Simulation summary

Within RPA on RPBE's orbitals, for r2SCAN's lowest face, BN (boron nitride) (F-43m) is found to have a surface energy by the RPA of 3.23 J/m². cristobalite-like boron phosphate was studied in RPA on RPBE's orbitals, for r2SCAN+rVV10's lowest face, where its surface energy by the RPA equals 0.88 J/m².